Simulation summary

crystal  space group  system  method  result
V5Sb4  I4/m  (110) face, 6.9 Å thick  PBEsol+DMFT  largest lasting moment of a d shell in the paramagnet 0.397 μB; largest instantaneous moment of a d shell 2.006 μB; mass enhancement of the quasiparticles 1.413
AgMn2Hf3  P4/mmm  (110) face, 6.6 Å thick  PBEsol+DMFT  largest lasting moment of a d shell in the paramagnet 1.420 μB; largest instantaneous moment of a d shell 2.353 μB; mass enhancement of the quasiparticles 1.977
SnTi4Te8  F-43m  (001) face, 16.9 Å thick  PBEsol+DMFT  largest lasting moment of a d shell in the paramagnet 0.490 μB; largest instantaneous moment of a d shell 1.660 μB; mass enhancement of the quasiparticles 1.453
Fe6Ge2P  P-62m  neutral Va_Ge center, supercell of 27 atoms  PBEsol+DMFT  largest lasting moment of a d shell in the paramagnet 2.000 μB; largest instantaneous moment of a d shell 2.418 μB
NiCaO3  I4/mcm  (100) face, 5.0 Å thick  PBEsol+DMFT  largest lasting moment of a d shell in the paramagnet 0.041 μB; largest instantaneous moment of a d shell 1.274 μB
GaMnGe  P4/nmm  Au_Ga center, 1 of 8 replaced  PBEsol+DMFT  largest lasting moment of a d shell in the paramagnet 2.009 μB; largest instantaneous moment of a d shell 2.634 μB
VZrHfSe6  R3  -  PBEsol+DMFT  largest lasting moment of a d shell in the paramagnet 1.301 μB; largest instantaneous moment of a d shell 2.071 μB; mass enhancement of the quasiparticles 2.099
VCa2O3  C2/m  neutral Va_O center (next to 3 Ca and 3 V), supercell of 48 atoms  PBEsol+DMFT  largest lasting moment of a d shell in the paramagnet 2.983 μB; largest instantaneous moment of a d shell 3.090 μB
FeNi7  P-6m2  -  PBEsol+DMFT  largest lasting moment of a d shell in the paramagnet 1.814 μB; largest instantaneous moment of a d shell 2.379 μB
PbCoRuO6  P312  -  PBEsol+DMFT  largest lasting moment of a d shell in the paramagnet 1.156 μB; largest instantaneous moment of a d shell 1.979 μB
RhInNa2O4  P2/m  Mg_Na center (site 1 of 2), 1 of 8 replaced  PBEsol+DMFT  largest lasting moment of a d shell in the paramagnet 0.899 μB; largest instantaneous moment of a d shell 1.187 μB
CuBS2  I-42d  Co substituting for Cu, 1 in 8  PBEsol+DMFT  largest lasting moment of a d shell in the paramagnet 1.846 μB; largest instantaneous moment of a d shell 1.946 μB